Calculations on Pd dopant on the Si lattice site at the Shockley partial with 30° between its line and Burgers vector in Si (elemental silicon) [Fd-3m, no. 227] (Burgers vector 1/6⟨112⟩, line along ⟨110⟩, glide plane (111), core structure: glide set, with its core atoms paired along the line, one defect per 15.4 Å of line) with HSE06 on r2SCAN geometries (remark: the same calculation in r2SCAN missed its lab check) yield a binding energy to the dislocation in charge state 0 (positive = attractive) of 1.33 eV and a binding energy to the dislocation in charge state -1 (positive = attractive) of 1.42 eV. With HSE06 on r2SCAN geometries, we obtain for N replacing C at a full screw dislocation in SiC (carborundum) [F-43m, no. 216] (Burgers vector 1/2⟨110⟩, line along ⟨110⟩, core structure: glide set, reconstructed with a double period, one defect per 12.3 Å of line) (remark: the same calculation in r2SCAN missed its lab check in Si; for the charge and state that HSE06 prefers) a binding energy to the dislocation in charge state +1 (positive = attractive) of 0.35 eV. With HSE06 on r2SCAN geometries, we obtain for gallium antisite on the arsenic sublattice at the Ga-core Lomer dislocation in GaAs (gallium monoarsenide) [F-43m, no. 216] (Burgers vector 1/2⟨110⟩, line along ⟨110⟩, glide plane (001), core structure: 5/7 ring, one defect per 16.0 Å of line) (remark: the same calculation in r2SCAN missed its lab check in Si; may be much too strong, as the cell's other dislocations add to the shear; the crystal between the cell's cores is strongly sheared) a dislocation binding energy for a Fermi level 0.28 eV above the valence band maximum, positive if attractive of 1.30 eV and a dislocation binding energy for a Fermi level 0.69 eV above the valence band maximum, positive if attractive of 0.86 eV.